crystal & symmetry & method & bulk modulus B$_0$ [GPa] \\
\hline
Cs$_4$Ag$_3$AuO$_4$ & Fmm2 & SevenNet-l3i5 (machine-learned potential) & 23 \\